Simulation summary

crystal & space group & system & method & remark & result \\
\hline
adsorbed aniline on the bare (10-10) surface of ruthenium & - & non-dissociative adsorption, θ = 1.09 nm⁻² & r2SCAN+rVV10 & - & substrate deformation energy E_def,sub 0.32 eV; adsorbate strain energy (distortion/interaction analysis) 1.26 eV; interaction energy of adsorbate and substrate frozen in their adsorbed geometries -4.89 eV; nonlocal vdW term of the adsorption energy -0.86 eV \\
amorphous oxide of In and Zn in the atomic ratio 5:1 & - & In atom (bonded to 6 O; 3.18 Å from the defect) at two interstitial H from a split H2 (charge 0; as one H on metal and a hydroxyl; the metals nearest to either H are In at 1.8 Å, Zn at 2.3 Å, In at 2.6 Å, In at 2.8 Å and In at 3.2 Å) & LAK on r2SCAN geometries & such values missed their lab check, which had only other elements; a learned potential made the glass & ¹¹⁵In quadrupole coupling C_Q (eQV_zz/h) -252 MHz \\
aqueous reaction of HCl with Sn(OH)3-NHSn(OH)3 (a model cluster for the oxidised surface of tin nitride) that breaks the Sn–N bond & - & with 3 extra waters treated explicitly, 1 mol L⁻¹ preassembled etchant, metal first coordinates the incoming group & ωB97M-V/SMD//B3LYP-D4 & this method missed its lab check; includes the metal's uptake of water; the metal may hold too few waters; forms with a further bridge, which can be much lower, were left out & Gibbs free energy of the intermediate (bond intact, new non-water ligand on the metal) relative to the separated reactants at 25 °C -150.3 kJ mol⁻¹; Gibbs free energy change from the separated reactants to the product complex at 25 °C -160.1 kJ mol⁻¹ \\
Si dangling bond back-bonded to three O atoms near the interface of SiO2 on Si0.75Ge0.25(110) strained to Si & - & 4.3 Å into the amorphous SiO2 from interface 2, total charge 0, reaction: Si-H + H2O → Si-OH + H2 & r2SCAN + harmonic transition-state theory & one path at one site in one model; may include a change elsewhere in the stack; only H's modes are counted; no tunnelling; not checked against measurements & k_H/k_D for the forward reaction at 125 °C 4.7; k_H/k_D for the forward reaction at 400 °C 2.7; hydrogen/deuterium rate ratio of the back reaction at 125 °C 1.7; hydrogen/deuterium rate ratio of the back reaction at 400 °C 1.8 \\
the aqueous cleavage of the Zr-O bond of Zr(OH)F2-OZr(OH)3 (a cluster model of ZrO2) by HCl & - & 3 further explicit waters, etchant at 1 mol/L, its parts already together, a path on which the metal first binds the new group & ωB97M-V/SMD//B3LYP-D4 & this method missed its lab check; the metal has fewer neighbors than in many solids, so may react far more easily than its film; the metal may hold too few waters; ωB97M-V's barriers on metals are below measured ones; forms with a further bridge, which can be much lower, were left out & Gibbs free energy barrier at 25 °C (largest rise from the reactants or any preceding minimum) 52.4 kJ mol⁻¹; log10 of the per-bond transition state theory rate in s⁻¹ at 25 °C with 1 M preformed etchant complex 3.6 \\
wurtzite Zn0.67Mg0.33O with 8.33% Ca on the cation sublattice & - & no applied stress, one quasirandom Zn28Mg16Ca4O48 supercell, single-domain homogeneous reversal by way of the h-BN-type structure & r²SCAN & the same calculation in r2SCAN+rVV10 missed its lab check; real films switch at far lower fields & intrinsic coercive field from max. dE/dP along the path, forward switching 10.7 MV/cm; ideal coercive field from the steepest point of the switching energy profile, backward 11.2 MV/cm \\
Si2Cl6 adsorbed on Si-terminated PtSi(011) (axes b < a < c) precovered with 3.8 PF3 per nm² & - & cell cross-section 1.58 nm^2 & r2SCAN+rVV10//rev-vdW-DF2 & the same calculation in rev-vdW-DF2 missed its lab check on clean surfaces; the layer has a lower arrangement that the search missed & adsorbate binding energy (negative = attractive) -0.56 eV; change in adsorbate binding energy from the clean surface (positive = weakened, negative = strengthened) 0.01 eV \\
antipolar orthorhombic (Pbca) HfO2 with La on 6.25% of the cation sites and compensating vacancies on 1.56% of the O sites & - & clamped to the polar phase's (111) plane at +1% biaxial strain, in its own lowest orientation, one quasi-random Hf30La2O63 cell & LDA & not checked against measurements & energy relative to the polar orthorhombic Pca2_1 film -11.9 meV per formula unit \\
silicon (Si) & - & defect pair of substitutional sulfur and substitutional sulfur (S_Si–S_Si), charge +1, spin 1/2, about D3d symmetry, nucleus: Si with 4 Si at 2.35 to 2.36 Å, 4.47 Å from the atom with the most spin, mean of 6 alike & r2SCAN on HSE06 geometries & probably depends on the cell's size; sensitive to the k-mesh; rough, as it's sensitive to the k-mesh; the isotropic part lacks core polarization & ²⁹Si isotropic hf coupling (A_xx + A_yy + A_zz)/3 -8.88 MHz; ²⁹Si anisotropic hyperfine parameter b (with A∥ = a + 2b) 0.06 MHz \\
zinc-blende AlAs & F-43m & Te on As's site next to interstitial H, charge 0, atom: As with 4 Al at 2.43 to 2.46 Å, 3.0 Å from the defect & r²SCAN & - & ground-state Bader charge of As -2.00 e; shift in the QTAIM atomic charge of As from its value in the defect-free crystal -0.01 e \\
Cu substituting for Ni at the Σ5 (210)[001] symmetric tilt grain boundary in fluorite NiSi2 & - & substituting on the most open Ni site, one solute atom per 1.30 nm² & r²SCAN & not checked against measurements & ΔE_seg from a substitutional site in bulk NiSi2 (negative = attractive) -0.81 eV \\
amorphous Ga-Zn oxide (Ga:Zn = 1:5) & - & 12 O atoms (those within 4 Å of the defect) at an O vacancy (charge +2; the missing O was bonded to 4 Zn; nearest metals Zn at 1.6 Å, Zn at 1.9 Å, Zn at 2.2 Å, Zn at 2.5 Å and Zn at 3.1 Å) & r²SCAN & not checked against measurements; a learned potential made the glass; includes a lasting rearrangement of the glass; without the cell's charged background, about 0.2 eV higher per unit of positive charge & mean initial-state chemical shift in O 1s binding energy with respect to the same sites in the defect-free host -0.09 eV \\
zinc-blende GaAs & F-43m & Be on Ga's site next to Te on As's site, in its lowest form at each charge & DD-r2SCAN & - & lowest eigenvalue of the elastic dipole tensor in charge state 0 (positive for lattice expansion) -0.1 eV; middle principal value of the elastic dipole tensor P_ij at q = 0 (positive = expands the crystal) -0.1 eV; highest principal component of the elastic dipole tensor, P_max (charge state 0, positive for expansion of the host) 0.2 eV \\
amorphous oxide of In and Zn in the atomic ratio 1:5 & - & Zn atom (bonded to 4 O; to 5 O without the defect; 2.42 Å from the defect) at an O vacancy (charge 0; the missing O was bonded to 4 Zn; nearest metals Zn at 1.7 Å, Zn at 1.7 Å, Zn at 1.8 Å, Zn at 2.4 Å and Zn at 3.2 Å) & r²SCAN & not checked against measurements; a learned potential made the glass; with the core hole its sign may differ & Zn 1s binding energy shift without final-state effects, relative to the Zn average in the defect-free film 0.46 eV; change in the atom's initial-state Zn 1s binding energy on introducing the defect 0.56 eV \\
OH-terminated α-cristobalite SiO2(101) with 4.9 single Si-OH groups per nm² & - & band of the O-H stretch of weakly hydrogen-bonded OH bonded to Si (the higher in wavenumber of 2 such; 2 modes per cell) at the reacting site before the step O-HfCl3* + O → O-HfOCl2* + Cl (earlier: HfCl4 binds at O-H and loses Cl as HCl), supercell cross-section 1.6 nm² & GGA-PBEsol & not checked against measurements & IR intensity per cell with the field normal to the surface 140 km/mol \\
hydrolysis of the Ge–O bond of Ge(OH)3-OSiH3 (a cluster model of SiGe oxide) in aqueous solution & - & 1 extra explicit H2O, pure water with no added etchant, stepwise via adduct & PBE0-D3(BJ)/SMD//B3LYP-D4 & this method missed its lab check & Gibbs free energy barrier at 25 °C (largest rise from the reactants or any preceding minimum) 76.6 kJ mol⁻¹; base-10 logarithm of the per-bond Eyring rate (s⁻¹) in neat water at 25 °C -0.6 \\
Si vacancy near the Si3N4/Si(111) interface & - & 0.7 Å into Si from interface 1, site bonded to 1 N and 3 Si & HISS & one site in one model; shallow levels aren't counted; a nearby site is lower; a lower state of another sort isn't counted; the defect moves or rebonds away from this site; includes a wider rearrangement of the stack & equilibrium charge state at E_F = E_VBM of Si 2 e; thermodynamically stable charge state for E_F at the Si CBM -1 e \\
2H-MoTe2 (P63/mmc) with Zr on 4.17% of the Mo sites (5.4×10²⁰ cm⁻³) & - & bulk layered crystal, periodic array of neutral dopants, at the undoped r2SCAN+rVV10 lattice, site symmetry mm2, no spin-orbit coupling & r2SCAN on r2SCAN+rVV10 geometries & not checked against measurements; another form is close in energy, and other methods may prefer it; its carriers are neither clearly free nor bound & doping-induced shift of the lowest sublevel of the split conduction band edge (majority spin) -0.207 eV; fraction of the majority-spin conduction-band-edge spectral weight in the lowest of its split levels 15 %; ΔE on doping (2nd-lowest sublevel of the split CB edge, majority spin) 0.004 eV; w_2 of the split conduction band minimum (majority spin) 35 %; doping-induced energy shift of the 3rd-lowest sublevel of the split conduction band edge, majority spin 0.062 eV; spectral weight of the third-lowest level into which the conduction band edge splits, majority spin 41 % \\
free-standing ZrO2 slab (parent phase: cubic Fm-3m, orientation: (111), cation layers: 5) & - & 2 × (O → 2 F) per face per cell, cell area 45 Å² & LDA on r2SCAN+rVV10 geometries & not checked against measurements; the film left that phase as it relaxed, and what it became depends on the search & excess energy normalised to surface area, averaged over both sides, taking the crystal and free HF and H2O at 0 K as zero -0.323 J/m^2; ΔE vs. bulk m-phase (P21/c) and free HF and H2O at 0 K 4.8 meV per cation; abs. face-to-face vacuum-level offset 0.00 eV \\
C & Fd-3m & Be on C's site next to Mg on C's site, in its lowest form at each charge & DD-r2SCAN & - & lowest principal value of the force dipole tensor at defect charge q = -2, Fermi level at the top of the valence band (positive when it dilates the crystal) 17.0 eV; middle eigenvalue of the elastic dipole tensor, charge state -2, E_F at the valence band maximum (positive for lattice expansion) 41.0 eV; largest principal elastic dipole component, q = -2, Fermi level referenced to and set at the VBM (positive sign for lattice dilation) 41.0 eV \\
hydroxylated α-Al2O3(0001) surface with 15.3 bridging OH groups per nm² & - & C atom (in C4FeO4; bonded to O and Fe; C-O 1.15 Å, C-Fe 1.75 Å; one of 2 alike) of the adsorbed product of the step Fe(CO)5 → Fe(CO)4* + CO, θ = 0.73 nm⁻² & PBEsol ΔSCF on r2SCAN+rVV10 geometries & its lab check passed, but had no case like this; the product may have lower forms; less sure, as electrons probably drifted into a level that the hole pulls down & E_B(C 1s) (adsorbate-free surface E_vac = 0, calibrated to one experimental line) 291.36 eV \\
the aqueous cleavage of the Si-O bond of SiH3-OH by acid hydrolysis with H3O⁺ & - & 3 further explicit waters, etchant at 1 mol/L, associative path & ωB97M-V/SMD//B3LYP-D4 & this method missed its lab check; probably too high, as the hydronium must stay beside the bond & gas-phase electronic term ΔE‡_gas of the Gibbs energy of activation at 25 °C -53.6 kJ mol⁻¹; implicit solvation contribution to the free energy barrier at 25 °C 42.1 kJ mol⁻¹; ZPE contribution to ΔG‡ at 25 °C 12.8 kJ mol⁻¹; thermal enthalpy contribution to the Gibbs free energy of activation at 25 °C -0.8 kJ mol⁻¹; −TΔ‡S (25 °C) 46.0 kJ mol⁻¹ \\
sigma-9 (114)[1-10] symmetric tilt grain boundary in bcc Mo containing Li & - & lowest-energy site, one solute atom per 0.84 nm² & r²SCAN & - & shortest Li-Mo distance from the solute 2.74 Å; net Bader charge of the Li solute 0.85 e; V_Vor(Li solute) 19.8 Å3 \\
a-As2Se3 & - & reaction As-Se + H2 → As-H + H-Se of one molecule with one As-Se bond, at one 2.46 Å bond picked as typical, with the attacked As bonded to 3 Se, and the leaving Se to 1 Se and 1 As at an angle of 108° to the bond, with the molecule beside it, before it reacts & r2SCAN+rVV10 & a learned potential made the glass & partial charge of the attacked arsenic from Bader analysis 0.55 e; AIM charge on the departing selenium atom -0.16 e; Bader charge of the molecule's attacking hydrogen 0.01 e; Bader charge on the transferred H atom -0.06 e \\